Computed values

- AlCl3 on the (100) surface of rhodium: RPBE//rev-vdW-DF2 (remark: the same calculation in rev-vdW-DF2 missed its lab check) adsorption energy E_ads (negative = bound) -1.20 eV, formation energy relative to Al(s), HCl(g) and H2(g) -4.09 eV